We ran r²SCAN on ZrNiSi<sub>2</sub> (P4mm) and found that its average DOS within approximately ±0.4 eV of the Fermi level is 0.350 states/eV per atom.
When orthorhombic RhCoIr2Ba2B4 (C222, orthorhombic) is calculated with vdW-DF-cx, the calculated E<sub>gap</sub> is 0.00 eV.
We ran r²SCAN on Hg<sub>4</sub>S<sub>2</sub>SeTe (Amm2) and found that its volume is 29.2 Å³ per atom.
We ran SCAN on LaRu<sub>2</sub>In<sub>2</sub>B (P4/mmm) and found that its calculated E<sub>gap</sub> is 0.00 eV.
When AgCuAl4 (R-3m) is calculated with PBEsol, the calculated E<sub>gap</sub> is 0.00 eV.
We ran PET-OMAD-S (machine-learned potential) on InGa<sub>4</sub>AsN<sub>3</sub>Sb (Cm) and found that its incompressibility is 99 GPa.
When Ti<sub>2</sub>Si<sub>3</sub>C<sub>5</sub> (P3m1) (on the lattice of W2Si3C5) is calculated with HSE06 (remark: without LO-TO splitting), the highest phonon wavenumber at q = 0 (without LO–TO splitting) is 839 cm-1.
When Al<sub>4</sub>N<sub>2</sub>PAs (R3m) is calculated with PBEsol, the volume is 15.4 Å³ per atom.
We ran HSE06 on La<sub>3</sub>CoSn (Pm-3m) (+0.8% biaxial strain in the (111) plane) and found that its calculated E<sub>gap</sub> is 0.00 eV.
When AuAg4 (I4/m) (at 10 GPa) is calculated with HSE06 (remark: without LO-TO splitting), the highest phonon wavenumber at q = 0 (without LO–TO splitting) is 175 cm-1.
As measured, Pd2Si (P-62m) has a formation enthalpy of -0.8297 eV/atom. When dipalladium silicide (Fm-3m) is calculated with MS1, the ΔH<sub>f</sub> is -0.63 eV per atom.
When IrCu<sub>2</sub>Al<sub>3</sub> (Cmmm) is calculated with r²SCAN, the volume is 13.1 Å³ per atom.